DFT results

Within HSE06 at r2SCAN's lattice, As on Si's site next to interstitial H in 4H-SiC (space group P63mc) (4H polytype, charge 0, Cs symmetry) is found to have a mean distance from H to 3 Si neighbours (for the defect's H) of 1.805 Å.